Calculated properties

1. MgHgS2, (010) film, about 9 Å thick (on the ordered crystal's own axes): DFT (PBEsol) electron affinity 4.32 eV
2. platinum zinc arsenide Pt$_{5}$ZnAs (P4/mmm, #123), neutral B$_\text{i}$ center, 28 atoms per supercell: optB88-vdW electronic DOS in a window of about ±0.4 eV centered on the Fermi energy 0.281 states/eV per atom
3. Co5Pd2Ni (R3m): PET-OMat-S (machine-learned potential) formation energy 0.07 eV atom⁻¹
4. Ti8Cd3Cu (C2/m): optB88-vdW (remark: doubtful: it includes the strain energy of another functional's geometry) energy of mixing ΔE$_{mix}$ (reference states: Ti$_{2}$Cu and Ti$_{2}$Cd, both in space group I4/mmm) 36.93 meV/atom